Relaxed structures from a DFT study of interstitial O near the interface of Al2SiO5 on GaN(0001)

They can include metastable forms and reference structures, such as a clean host or a free molecule. Learned potentials proposed many of the starting structures, and made any amorphous part.

A periodic cell (Al60Ga150H8N150O153Si30, charge -1, net moment 1 μB), relaxed in HSE06:
551
Lattice="11.037 11.47 0 -11.92 11.47 0 0.5053 -0.5656 23.5528" pbc="T T T"
N -0.291 4.787 0.025
N -6.546 6.3 0.015
N -8.34 12.401 0.042
N 3.148 12.396 0.039
N 0.46 1.691 0.075
N -3.428 5.556 0.101
N -1.223 7.825 0.056
N -4.28 8.62 0.104
N 7.227 8.576 0.059
N -10.504 10.151 0.061
N 1.003 10.156 0.088
N -2.1 10.864 0.092
N 9.374 10.87 0.1
N 0.026 13.136 0.081
N 2.245 15.435 0.112
N -3.838 17.008 0.089
N -1.644 19.315 0.087
N 2.69 3.951 0.151
Ga -3.455 12.184 0.491
Ga 8.014 12.195 0.506
Ga -6.542 12.979 0.499
Ga 4.945 12.96 0.466
Ga -4.346 15.189 0.545
Ga -1.635 6.034 0.648
Ga -4.81 6.829 0.646
O 1.99 6.934 0.647
Ga 0.607 8.297 0.577
Ga -5.66 9.847 0.594
Ga 5.862 9.846 0.562
Ga -8.684 10.569 0.617
Ga 2.788 10.57 0.621
Ga 7.118 15.206 0.552
Ga -7.419 15.992 0.606
Ga 4.05 15.994 0.602
Ga -2.044 17.469 0.628
Ga -5.212 18.27 0.642
Ga 3.164 19.017 0.56
Ga -0.808 3.025 0.667
Ga 3.756 7.547 0.703
Ga -2.541 9.071 0.725
Ga -11.827 11.402 0.725
Ga -0.318 11.368 0.713
Ga -9.681 13.65 0.713
Ga 1.798 13.656 0.7
Ga -1.232 14.463 0.65
Ga 0.972 16.768 0.651
Ga 0.133 19.811 0.679
Ga -2.996 20.551 0.733
Ga 1.408 5.183 0.816
N -3.887 3.742 2.527
N 5.86 9.888 2.532
N -3.455 12.157 2.481
N 8.026 12.16 2.489
N -6.529 12.92 2.483
N 4.956 12.914 2.469
N -4.322 15.205 2.518
N -0.801 2.977 2.613
N -1.666 6.037 2.606
N -4.771 6.811 2.603
N -7.876 7.568 2.557
N 0.544 8.334 2.598
N -2.542 9.097 2.649
N -5.649 9.888 2.554
N -8.732 10.62 2.575
N 2.766 10.617 2.585
N -11.832 11.385 2.645
N -0.35 11.381 2.646
N -9.628 13.648 2.639
N 1.85 13.663 2.627
N -1.234 14.45 2.601
N -7.41 15.971 2.581
N 4.06 15.972 2.573
N 0.982 16.767 2.601
N -2.091 17.508 2.584
N -5.184 18.268 2.599
N 0.113 19.809 2.61
N -2.977 20.57 2.649
N 1.408 5.221 2.736
N 3.7 7.585 2.662
Ga -3.446 5.528 3.195
Ga -6.545 6.292 3.184
Ga 4.977 6.275 3.236
Ga 1.889 7.062 3.18
Ga -1.199 7.823 3.238
Ga -4.328 8.596 3.208
Ga 7.154 8.591 3.211
Ga -7.41 9.342 3.195
Ga 4.102 9.37 3.227
Ga -10.486 10.122 3.249
Ga 0.995 10.1 3.226
Ga -2.128 10.894 3.219
Ga 9.344 10.9 3.23
Ga -5.206 11.662 3.174
Ga 6.272 11.664 3.171
Ga -8.275 12.39 3.212
Ga 3.204 12.397 3.198
Ga 0.084 13.164 3.249
Ga -3.009 13.931 3.173
Ga 8.457 13.938 3.181
Ga -6.084 14.697 3.171
Ga 5.386 14.696 3.159
Ga 2.304 15.465 3.203
Ga -0.778 16.231 3.222
Ga -3.865 16.986 3.19
Ga 1.434 18.535 3.248
Ga -1.651 19.287 3.241
Ga 0.521 1.704 3.265
Ga 2.765 3.967 3.258
Ga -0.37 4.755 3.275
N -2.561 2.462 5.141
N -6.541 6.293 5.144
N -5.2 11.653 5.138
N 6.278 11.655 5.136
N -2.995 13.932 5.133
N -6.08 14.696 5.132
N 5.388 14.7 5.125
N -3.867 16.991 5.15
N 0.535 1.695 5.211
N 2.758 3.973 5.203
N -0.354 4.753 5.209
N -3.443 5.525 5.154
N 4.964 6.277 5.179
N 1.875 7.062 5.17
N -1.217 7.828 5.192
N -4.329 8.596 5.165
N 7.157 8.594 5.166
N -7.413 9.352 5.158
N 4.082 9.366 5.18
N -10.494 10.125 5.196
N 0.99 10.124 5.187
N -2.118 10.891 5.171
N 9.361 10.892 5.178
N -8.286 12.397 5.17
N 3.191 12.407 5.161
N 0.096 13.167 5.199
N 2.299 15.462 5.163
N -0.776 16.229 5.169
N 1.422 18.536 5.193
N -1.654 19.3 5.187
Ga 0.09 -0.089 5.837
Ga 2.31 2.199 5.828
Ga -0.8 2.971 5.804
Ga -3.888 3.736 5.768
Ga 4.522 4.5 5.799
Ga 1.433 5.276 5.782
Ga -1.675 6.042 5.787
Ga -4.778 6.803 5.769
Ga 6.721 6.801 5.784
Ga -7.84 7.569 5.805
Ga 3.641 7.568 5.785
Ga 0.561 8.338 5.808
Ga -2.557 9.101 5.79
Ga 8.923 9.101 5.798
Ga -5.652 9.868 5.792
Ga 5.837 9.872 5.803
Ga -8.726 10.618 5.829
Ga 2.751 10.626 5.82
Ga -0.347 11.378 5.819
Ga -3.436 12.159 5.793
Ga 8.036 12.161 5.796
Ga -6.525 12.923 5.784
Ga 4.949 12.926 5.779
Ga 1.868 13.68 5.808
Ga -1.233 14.445 5.786
Ga -4.317 15.203 5.768
Ga 4.067 15.98 5.771
Ga 0.989 16.742 5.798
Ga -2.099 17.506 5.78
Ga 0.111 19.815 5.832
N -3.883 3.732 7.723
N 4.508 4.507 7.745
N 1.433 5.272 7.736
N -1.659 6.039 7.727
N -4.782 6.8 7.722
N 6.714 6.802 7.732
N 3.648 7.565 7.735
N -2.556 9.099 7.746
N -5.659 9.872 7.749
N -3.425 12.16 7.745
N 8.05 12.159 7.747
N -6.536 12.932 7.732
N 4.94 12.934 7.728
N -1.225 14.45 7.738
N -4.316 15.204 7.722
N 4.059 15.985 7.726
N 0.993 16.75 7.746
N -2.087 17.511 7.723
N 0.084 -0.096 7.801
N 2.302 2.198 7.792
N -0.788 2.97 7.75
N -7.838 7.569 7.752
N 0.565 8.359 7.769
N 8.929 9.097 7.752
N 5.832 9.873 7.753
N -8.734 10.618 7.793
N 2.748 10.62 7.785
N -0.358 11.378 7.787
N 1.862 13.678 7.78
N 0.124 19.832 7.785
Ga -0.331 4.76 8.342
Ga -3.437 5.534 8.305
Ga -1.209 7.827 8.344
Ga -5.202 11.666 8.346
Ga -3.865 17.002 8.308
Ga 0.521 1.695 8.398
Ga -2.55 2.474 8.375
Ga 2.748 4.004 8.382
Ga -6.539 6.283 8.4
Ga 4.947 6.286 8.39
Ga 1.889 7.058 8.363
Ga -4.328 8.582 8.356
Ga 7.156 8.586 8.371
Ga -7.414 9.332 8.434
Ga 4.071 9.329 8.415
Ga -2.13 10.869 8.417
Ga 9.343 10.871 8.424
Ga 6.271 11.67 8.351
Ga -8.276 12.395 8.411
Ga 3.197 12.397 8.403
Ga 0.08 13.168 8.384
Ga -2.983 13.945 8.373
Ga -6.09 14.715 8.365
Ga 5.375 14.719 8.36
Ga 2.31 15.478 8.387
Ga -0.767 16.231 8.354
Ga 1.443 18.533 8.391
Ga -1.648 19.298 8.362
Ga -10.491 10.141 8.474
Ga 0.987 10.14 8.45
N -3.416 5.546 10.231
N -3.842 17.015 10.232
N -2.534 2.491 10.334
N 2.736 4.003 10.35
N -0.319 4.751 10.293
N 4.944 6.261 10.346
N 1.895 7.052 10.291
N -1.179 7.809 10.278
N -4.341 8.568 10.296
N 7.143 8.574 10.312
N -5.202 11.695 10.271
N 6.263 11.7 10.274
N 0.061 13.167 10.349
N -2.969 13.962 10.334
N -6.095 14.732 10.309
N 5.366 14.738 10.306
N -0.751 16.23 10.303
N 1.448 18.533 10.324
N -1.614 19.287 10.298
N 0.506 1.692 10.361
N -6.547 6.264 10.361
N -7.417 9.309 10.393
N 4.073 9.298 10.367
N -2.167 10.857 10.4
N 9.302 10.863 10.4
N -8.272 12.396 10.376
N 3.195 12.392 10.371
N 2.297 15.482 10.355
N -10.5 10.178 10.488
N 0.975 10.176 10.462
Ga -3.887 3.791 10.847
Ga -1.655 6.037 10.83
Ga -2.087 17.513 10.845
Ga 2.291 2.206 10.882
Ga 1.425 5.303 10.925
Ga -4.766 6.779 10.885
Ga 6.721 6.778 10.877
Ga 0.576 8.323 10.894
Ga -5.634 9.883 10.892
Ga 5.838 9.888 10.908
Ga -6.506 12.937 10.936
Ga 4.956 12.941 10.938
Ga 1.845 13.681 10.871
Ga -4.316 15.265 10.857
Ga 0.135 19.801 10.946
Ga -0.78 3.004 10.964
Ga 4.5 4.507 11.008
Ga -2.57 9.014 10.988
Ga 8.911 9.024 11.003
Ga -0.431 11.41 11.035
Ga 11.037 11.407 11.039
Ga -3.473 12.185 10.958
Ga 7.99 12.188 10.964
Ga -1.217 14.482 10.968
Ga 4.054 15.98 11.04
Ga 0.991 16.777 10.954
Ga -7.848 7.528 11.109
Ga 3.632 7.521 11.082
Ga -8.667 10.613 11.116
Ga 2.81 10.592 11.081
H -2.461 8.629 12.467
H -2.86 20.147 12.489
O -5.49 10.32 12.61
O 6.017 10.359 12.619
O 2.253 2.06 12.749
O -3.921 3.827 12.691
O -1.702 5.651 12.671
O -4.645 6.406 12.672
O 0.942 8.185 12.689
O 1.787 13.59 12.73
O -4.335 15.301 12.707
O -2.119 17.151 12.689
O -5.051 17.883 12.66
O 1.163 5.449 12.818
O 3.316 10.449 12.839
O -3.561 12.554 12.829
O 7.894 12.564 12.83
O -6.438 13.278 12.8
O 5.005 13.304 12.795
O 0.495 19.692 12.758
O -0.406 0.37 12.883
O -0.365 3.144 12.87
O 4.183 4.143 12.867
O 3.557 7.06 12.853
O -8.188 10.612 12.894
O -0.827 11.861 12.89
O -0.813 14.646 12.869
O 3.713 15.647 12.916
O 0.746 16.947 12.853
O 3.107 18.583 12.891
Al -4.785 13.733 13.419
Al 6.661 13.739 13.422
Al 0.616 1.757 13.499
Al -0.35 4.823 13.453
Al -3.296 5.427 13.482
Al 0.176 13.268 13.498
Al -0.773 16.317 13.479
Al -3.71 16.908 13.502
Al -8.03 13.71 13.573
Al 3.414 13.726 13.594
Al 2.155 6.617 13.748
Al 1.712 18.135 13.798
Al -2.402 11.654 13.88
Al 9.056 11.664 13.876
O -3.327 10.092 13.972
O 8.15 10.093 14
Si 0.555 8.81 14.119
Si -5.009 10.066 14.084
Si 6.466 10.081 14.102
Si 0.118 20.317 14.197
Al -5.11 7.04 14.283
Al 6.376 7.054 14.255
Si 2.872 10.8 14.327
Si 4.308 4.762 14.387
O -0.977 8.892 14.429
O 1.348 10.184 14.38
Si -8.605 10.858 14.411
Si 3.834 16.24 14.449
O -10.118 10.221 14.456
O -1.412 20.382 14.524
O -3.335 7.046 14.592
O -5.517 8.643 14.627
O 5.947 8.649 14.605
O 2.991 12.366 14.599
O -3.775 18.517 14.596
O -8.427 12.435 14.744
O 5.571 5.613 14.793
Al -2.629 8.641 14.826
O 5.115 17.077 14.838
O -2.785 4.487 14.87
Al 8.842 8.644 14.856
O -3.135 15.973 14.879
O 2.938 5.438 14.999
O 1.153 7.52 14.995
O -4.738 13.86 15.093
O 6.635 13.871 15.095
O -7.743 14.723 15.086
O 3.634 14.728 15.132
O 2.512 16.995 15.1
O 0.726 19.031 15.079
O 0.789 1.621 15.155
O -0.344 5.246 15.214
O -5.411 11.165 15.159
O 6.073 11.175 15.191
O 0.337 13.23 15.17
O -0.699 16.742 15.245
O 9.239 12.244 15.448
O -2.171 12.199 15.469
O -7.907 10.295 15.836
O 3.568 10.299 15.781
Si -1.76 4.748 16.009
Si -2.113 16.246 16.022
Al 0.091 6.728 16.346
O 8.532 9.212 16.419
O -2.861 9.277 16.38
Al -0.338 18.259 16.435
Al 0.622 12.314 16.54
Al 1.096 0.882 16.619
Al 5.166 11.142 16.647
Al -8.167 13.715 16.594
Si -5.189 13.88 16.583
Si 6.229 13.918 16.599
Al -6.258 11.039 16.653
O -1.427 3.354 16.812
O 0.779 10.594 16.789
O -6.528 12.918 16.815
O 4.851 13.007 16.846
Al 3.17 13.911 16.761
O 1.625 3.49 16.874
Al 2.727 4.902 16.854
O -1.804 6.089 16.95
O -10.691 10.619 16.9
O -1.775 14.878 16.858
O -2.179 17.611 16.94
Al -2.398 12.75 17.037
Al 9.026 12.814 17.008
O 1.353 14.99 16.969
Al 2.345 16.543 16.97
O 1.512 6.169 17.211
O -5.377 15.309 17.242
O 6.157 15.37 17.239
O -0.313 8.147 17.274
Al 2.646 10.654 17.304
O -9.187 12.449 17.316
O 2.247 12.464 17.267
O 3.984 6.451 17.432
Al -8.805 10.642 17.396
O 1.021 17.671 17.416
O -0.747 19.663 17.397
O -4.091 13.085 17.556
O 7.322 13.087 17.554
Al 0.15 3.254 17.687
O 3.929 3.724 17.672
O 6.771 6.7 17.731
Al -0.189 14.714 17.696
O 3.57 15.388 17.749
O 3.442 18.102 17.688
O -4.771 6.775 17.75
Si -3.306 9.688 17.819
O -4.917 10.133 17.778
O -0.189 1.401 17.88
Si 0.422 9.4 17.853
Si 8.142 9.696 17.854
O 6.531 10.143 17.851
O -0.604 12.853 17.865
O 2.06 9.02 18.006
Si -0.038 20.932 17.982
Al 2.558 7.311 18.114
Al -3.046 6.71 18.24
O -9.446 9.072 18.199
O -7.241 10.788 18.202
O 4.186 10.779 18.162
O -2.517 11.169 18.239
O 8.959 11.169 18.184
Al -3.444 18.197 18.228
Si 5.321 6.75 18.39
Si -6.166 6.91 18.526
Al 1.967 18.81 18.456
Al -6.48 15.435 18.582
Al 5.115 15.577 18.614
O -2.996 8.428 18.78
O 8.465 8.431 18.823
O -0.183 4.139 19.118
O 4.835 8.151 19.052
Al 5.301 9.834 19.11
O -0.163 10.175 19.099
Al -6.026 10.062 19.23
O -0.559 15.547 19.173
O -0.664 21.698 19.222
O -2.668 5.31 19.297
O -6.506 8.319 19.26
Al -1.115 11.573 19.266
Al 10.291 11.639 19.26
O -3.021 16.783 19.258
O -2.278 2.574 19.434
Al -4.365 13.21 19.422
Al 7.137 13.286 19.439
O 5.281 5.503 19.488
O -2.741 14.024 19.475
O 2.195 6.75 19.645
O 4.903 17.082 19.56
Si -1.697 4.121 19.691
O -5.752 14.244 19.659
O 5.738 14.306 19.653
Si -2.115 15.554 19.664
O -4.822 11.563 19.994
O 1.608 18.432 20.049
O 7.014 11.67 20.114
O -0.779 0.93 20.909
O 5.524 9.954 20.907
O -1.224 12.362 20.89
O -6.168 10.05 21.087
O -0.005 6.005 21.232
Si 2.437 6.483 21.159
O 3.074 9.358 21.197
O -1.339 3.795 21.31
O 6.337 7.493 21.313
O -10.197 11.132 21.341
O 0.989 13.998 21.342
O -1.763 15.29 21.296
O 1.875 16.181 21.329
O -2.518 18.688 21.329
O 1.417 2.664 21.355
O -2.23 7.282 21.372
O -5.215 7.543 21.404
O -0.053 8.786 21.398
O -8.586 9.076 21.373
O -3.49 9.842 21.36
O 8.148 9.76 21.407
Si 6.891 10.745 21.43
O 1.206 10.966 21.372
O -4.251 13.5 21.351
O 7.251 13.666 21.384
O 4.167 14.102 21.438
O -7.34 14.343 21.416
O 2.242 4.895 21.504
Al -5.888 5.919 21.542
Al 5.634 5.892 21.504
O 4.022 6.745 21.517
Si -4.754 10.804 21.497
Al -2.464 13.612 21.526
Si -5.679 14.474 21.506
Si 5.786 14.466 21.542
O -5.195 16.008 21.473
O 6.175 16.018 21.526
O -0.089 17.511 21.523
Si 1.902 17.819 21.509
O 3.539 18.177 21.531
O -0.232 20.129 21.48
Al -2.036 2.156 21.555
Al -6.919 8.463 21.574
Al 4.583 8.517 21.604
Al 0.041 15.674 21.605
Al 0.415 4.341 21.652
Al 7.936 8.061 21.711
Al 0.842 1.06 21.764
Si -0.695 7.335 21.814
Al -3.63 8.148 21.769
Si 1.533 9.382 21.808
Si -9.988 9.62 21.84
Al 0.415 12.391 21.773
Al 2.605 14.664 21.82
Al 3.005 3.345 21.861
Si -1.038 18.781 21.89
N 1.689 7.581 22.197
H -2.948 5.028 22.635
H -1.539 10.195 22.63
H 9.868 10.219 22.636
H -7.905 11.819 22.578
H 3.562 11.787 22.576
H -3.374 16.465 22.623
N 6.754 11.105 23.217
N -4.759 11.139 23.265
N -2.453 13.396 23.428
N -5.617 14.179 23.411
N 5.857 14.177 23.445
N 1.85 17.995 23.404
N -2.013 1.933 23.454
N 5.48 5.717 23.537
N 4.619 8.743 23.53
N -6.882 8.757 23.527
N -0.23 15.637 23.536
